Simulation summary

Co8Cu (I4/mmm), neutral Cu-on-Co antisite (next to 10 Co and 2 Cu), 27-atom cell, Cu-rich; DFT (PBEsol); energy of formation: 0.3 eV